DFT results

We ran hybrid DFT (HSE06) on Cd on Y's site in YAG (Y3Al5O12) [Ia-3d] and found that its distance from the Cd atom to its nearest neighbour, O (charge 0) is 2.30 Å, its displacement of the Cd atom from the lattice site (charge 0) is 0.02 Å, its distance from the Cd atom to its nearest neighbour, O (charge -1) is 2.34 Å and its displacement of the Cd atom from the lattice site (charge -1) is 0.00 Å.
We ran r²SCAN-D4/SMD//B3LYP-D4 on the aqueous cleavage of the Si-O bond of Si-OH at a corner of the cage Si4O6, whose other corners bear H (a cluster model of SiO2) by H3PO4 (3 extra explicit H2O, [etchant] = 1 M, associative pathway) (remark: this method missed its lab check) and found that its Gibbs energy of the product complex relative to the separated reactants (25 °C) is 33.2 kJ/mol.
We ran r²SCAN+rVV10 on the reaction Sn-O + CH3OH → Sn-OCH3 + H-O of one molecule with one Sn-O bond in vitreous SnO₂ (in the product state for one representative 2.28 Å Sn–O bond, attacked Sn initially coordinated by 6 O, leaving O by 3 Sn at 100° and 136° to that bond) (remark: a learned potential made the glass; other bonds change too; the molecule falls apart with no barrier) and found that its distance from the attacked Sn to the leaving O is 3.91 Å, its distance from the attacked Sn to the molecule's O is 2.27 Å, its distance from the molecule's O to the transferred H is 2.65 Å and its distance from the leaving O to the transferred H is 0.98 Å.
We ran hybrid DFT (HSE06) on an Al atom (bonded to 4 O at 1.73 to 1.81 Å; 2.1 Å from the defect's centre; 4.0 Å into the amorphous Al2O3 from the interface) at an O vacancy (charge +2; 4.4 Å into the amorphous Al2O3 from the interface) in a stack of a-Al₂O₃/β-Ga₂O₃(2̄01) (remark: one small model of the interface; the glass has partly ordered) and found that its intrinsic-atomic-orbital (IAO) charge of Al (ground state) is 1.37 e.
We ran LAK on r²SCAN geometries on a Zn atom (bonded to 4 O at 1.89 to 2.01 Å) (the higher in coupling of 2 such) in amorphous GaZnO_x (Ga/Zn = 5/1) (pristine structure from quench run 5) (remark: such values missed their lab check; a learned potential made the glass) and found that its quadrupole coupling C_Q of ⁶⁷Zn is -12.9 MHz.
We ran r²SCAN on r²SCAN+rVV10 geometries on a free-standing (-111) film of 6 cation layers cut from monoclinic (P21/c) HfO2 (with 2 H2O taken up on each face, doped with 1 Si for Hf per 44 Å² cell, dopants in the middle layers) (remark: not checked against measurements; sensitive to the arrangement of H) and found that its magnitude of the change on doping in the vacuum-level step is 0.06 eV.
When the reaction OCCH2CC(O)O* → CCH2CC(O)O* + O* on Ir(100) is calculated with rev-vdW-DF2 (remark: this method missed its lab check), the activation barrier from the adsorbed reactant is 1.02 eV.
We ran PBEsol ΔSCF on r²SCAN+rVV10 geometries on a surface Ti atom (bonded to 5 N, and to Al of the adsorbate; 0.1 Å below the adsorbate-free surface's top heavy atom) beside the adsorbed product of the step AlCl3 → AlCl2* + Cl* on clean (100)-oriented TiN surface (surface concentration Γ = 0.86 nm⁻²) (remark: its lab check passed, but had no case like this; the product may have lower forms) and found that its core-level Ti 2p3/2 binding-energy shift (relative to the substrate's own line) is -0.14 eV.